DFT results

According to HSE06 on r2SCAN geometries, a Zn atom (bonded to 4 O; 2.56 Å from the defect) at an O vacancy (charge +2; the missing O was bonded to 1 Ga and 2 Zn; nearest metals Zn at 2.3 Å, Zn at 2.6 Å, Ga at 2.9 Å, Zn at 3.1 Å and Zn at 3.1 Å) in amorphous Ga-Zn oxide (Ga:Zn = 1:2) (remark: such values missed their lab check; a learned potential made the glass) has a quadrupole coupling C_Q of ⁶⁷Zn of 17.7 MHz.